Calculations on the reaction Ga(CH3)3(g) + NH2* → NH(Ga(CH3)2)* + CH4(g) (exchange with a surface group; the two bonds swap partners) at a surface In atom on otherwise bare InN(10-10) (with an H-terminated N neighbour, 1.61 nm² supercell) with r2SCAN+rVV10 (remark: the surface rearranged as it relaxed) yield a r(Ga-N), bond formed, in the product geometry of 1.89 Å.